Calculated properties

r2SCAN+rVV10 predicts that a cubic PbTiO3 (100)/zinc-blende AlSb (100) stack has a shortest interatomic distance across the interface of 1.83 angstrom.

r2SCAN+rVV10 gives a hexagonal Zr (10-11)/monoclinic MnPS3 (001) stack a shortest interatomic distance across the interface of 2.42 angstrom and an interface dipole Δ of -0.673 eV.

r2SCAN+rVV10 gives I4/mmm TiAl3(112) on Fm-3m SrO(100) a shortest interatomic distance across the interface of 1.96 angstrom and an interface dipole Δ of 3.49 eV.

r2SCAN+rVV10 predicts that a cubic BaMoO3 (100)/X1-La2SiO5 (10-1) stack has a shortest interatomic distance across the interface of 2.07 angstrom and an interface dipole Δ of 0.0769 eV.